Calculations on BaLaAlGeO6 (space group F-43m) with HSE06 yield a volume of 11.4 Å^3/atom.

With r²SCAN, we obtain for BeP2 (space group C2221) a volume of 17.2 Å^3/atom.

With r²SCAN, we obtain for FeCoSi2 (space group P21) a volume of 10.7 Å^3/atom.

With r²SCAN, we obtain for Rb6PtGe2O2S6 (space group P-1) a volume of 28.1 Å^3/atom.

Calculations on Hf3P4 (space group I-43d) with r²SCAN yield a volume of 17.1 Å^3/atom.

With r²SCAN+rVV10, we obtain for In6Te5 (space group R-3m) a volume of 31.8 Å^3/atom.

With LAK, we obtain for K4BeP14 (space group P1) a volume of 26.9 Å^3/atom.

Calculations on BeVO2 (space group P3m1) with r²SCAN+U yield a volume of 8.7 Å^3/atom.

Calculations on HgAs2 (space group P43212) with r²SCAN yield a volume of 26.4 Å^3/atom.

Calculations on ordered Ge0.75Si0.25O2 (space group C2/m) with r²SCAN yield a volume of 8.9 Å^3/atom.

Calculations on In2Al3BiSb4 (space group R3m) with HSE06+D3 yield a volume of 30.7 Å^3/atom.

With r²SCANh, we obtain for SrC2N4H2 (space group C2/c) a volume of 11.8 Å^3/atom.